{"compound": "ordered TiIn₀.₅Ga₀.₅", "space_group": "P4/mmm, no. 123", "system": "neutral In vacancy defect (VIn), 32-atom host supercell", "method": "r2SCAN", "mean outward shift of the defect site's first shell of neighbours [Å]": -0.035, "largest shift of a host atom [Å]": 0.118}
{"compound": "Ti₄Fe₃Pd", "space_group": "P4/mmm, no. 123", "system": "neutral Pd vacancy defect (VPd), 32-atom host supercell", "method": "r2SCAN", "remark": "doubtful: the result may have an error that comes from the set-up or the analysis", "mean outward shift of the defect site's first shell of neighbours [Å]": -0.053}
{"compound": "La₄Sb₃O₄", "space_group": "C2, no. 5", "system": "neutral O vacancy defect (VO) (site 2 of 3), 33-atom host supercell", "method": "PBEsol", "mean outward shift of the defect site's first shell of neighbours [Å]": 0.200, "largest shift of a host atom [Å]": 0.210}
{"compound": "W₃ReS₄Se₄", "space_group": "Pmm2, no. 25", "system": "neutral S-on-Se antisite (SSe) (site 2 of 2), 24-atom host supercell", "method": "r2SCAN+rVV10", "mean outward shift of the defect site's first shell of neighbours [Å]": -0.021, "largest shift of a host atom [Å]": 0.023}
{"compound": "TiRuGe", "space_group": "Pnma, no. 62", "system": "neutral Ru vacancy defect (VRu), 24-atom host supercell", "method": "r2SCAN", "mean outward shift of the defect site's first shell of neighbours [Å]": -0.021, "largest shift of a host atom [Å]": 0.408}
{"compound": "Ti3VSi2Ge2", "space_group": "Pmmm", "system": "neutral Ti vacancy (site 3 of 3), 32-atom cell", "method": "r2SCAN", "mean outward shift of the defect site's first shell of neighbours [Å]": -0.053, "largest shift of a host atom [Å]": 0.096}
{"compound": "Fe₂GaSi", "space_group": "P4/mmm, no. 123", "system": "neutral Fe vacancy defect (VFe), 32-atom host supercell", "method": "r2SCAN", "remark": "doubtful", "mean outward shift of the defect site's first shell of neighbours [Å]": 0.008, "largest shift of a host atom [Å]": 0.176}
{"compound": "Zr10Ga6C", "space_group": "P-31m", "system": "neutral Zr vacancy (site 2 of 3), 34-atom cell", "method": "r2SCAN", "mean outward shift of the defect site's first shell of neighbours [Å]": -0.081, "largest shift of a host atom [Å]": 0.185}
{"compound": "La₆SnBi", "space_group": "P4/mmm, no. 123", "system": "neutral La vacancy defect (VLa) (next to 4 Bi and 8 La), 32-atom host supercell", "method": "r2SCAN", "mean outward shift of the defect site's first shell of neighbours [Å]": -0.092, "largest shift of a host atom [Å]": 0.163}
{"compound": "Mg₂CdZn₅O₈", "space_group": "R3m, no. 160", "system": "neutral Mg-on-Zn antisite (MgZn) (site 2 of 5), 48-atom host supercell", "method": "HSE06", "mean outward shift of the defect site's first shell of neighbours [Å]": -0.013, "largest shift of a host atom [Å]": 0.025}
{"compound": "LaPdNi3B", "space_group": "P6/mmm", "system": "neutral Pd-on-La antisite (18-fold site), 36-atom cell", "method": "r2SCAN", "mean outward shift of the defect site's first shell of neighbours [Å]": -0.044, "largest shift of a host atom [Å]": 0.339}
{"compound": "TiAl₂", "space_group": "Pmmn, no. 59", "system": "neutral Al-on-Ti antisite (AlTi), 24-atom host supercell", "method": "r2SCAN", "mean outward shift of the defect site's first shell of neighbours [Å]": 0.010, "largest shift of a host atom [Å]": 0.058}
{"compound": "Nowotny–Juza LiZnAs", "system": "neutral Li-on-Zn antisite (LiZn), 48-atom host supercell", "method": "r2SCAN", "mean outward shift of the defect site's first shell of neighbours [Å]": 0.054, "largest shift of a host atom [Å]": 0.054}
{"compound": "Sc₈Si₃Te₄Se", "space_group": "R-3m, no. 166", "system": "neutral Sc vacancy defect (VSc) (next to 1 Se, 2 Si and 3 Te), 32-atom host supercell", "method": "r2SCAN", "mean outward shift of the defect site's first shell of neighbours [Å]": -0.005, "largest shift of a host atom [Å]": 0.109}
{"compound": "KTaO₃", "space_group": "Cmmm, no. 65", "system": "neutral Ta vacancy defect (VTa), 40-atom host supercell", "method": "r2SCAN", "mean outward shift of the defect site's first shell of neighbours [Å]": -0.204, "largest shift of a host atom [Å]": 1.631}
{"compound": "Hf4FePt", "space_group": "P4/mcc", "system": "neutral Pt vacancy, 24-atom cell", "method": "r2SCAN", "mean outward shift of the defect site's first shell of neighbours [Å]": -0.021, "largest shift of a host atom [Å]": 0.064}